| formula | space group | case | theory | remark | result |
|---|---|---|---|---|---|
| cesium gold selenide CsAuSe2 | P4/mbm, tetragonal | - | PBEsol | - | cell volume per atom 32 Å³/atom |
| zinc gallium sulfide ZnGa2S4 | Fd-3m, cubic | - | SCAN | - | electron effective mass m* 0.41 mₑ |
| In4SiS3 | Cmmm | - | r²SCAN | - | N(E) within ~0.4 eV of E_F 0.280 states/eV per atom; energy relative to the ordered I4/mmm structure 32.93 meV/atom |
| Tl3AsSe3 | R3m | +2.25% uniaxial strain along [1-100] | PBEsol | - | mean transverse normal strain -0.989 % |
| intermetallic AgZnBi | C2/m, monoclinic | -1.2% biaxial strain parallel to (010) | PBEsol | - | N(E) within ~0.2 eV of E_F 0.234 states/eV per atom; elastic strain energy 1.789 meV/atom; average of the two in-plane principal stresses (tension taken as positive) -1.061 GPa |
| silver gold zinc oxide Ag3AuZn2O8 | P-1, triclinic | - | optB88-vdW | doubtful: it includes the strain energy of another functional's geometry | E_form -0.7 eV atom⁻¹ |
| YNiIn | P-62m | +3% biaxial strain in the (10-10) plane, other dimensions held | r²SCAN | - | N(E) within ~0.2 eV of E_F 0.785 states/eV per atom; average of the two in-plane principal stresses (tension taken as positive) 5.321 GPa |
| PtIn3 | I4/mmm | - | r2SCAN+SOC | - | cell volume per atom 21 Å³/atom |